Computed values

orthorhombic Ca3 La1 S4 in Cmmm, #65; vdW-DF2 (remark: doubtful: it includes the strain energy of another functional's geometry); energy of formation: -2.45 eV per atom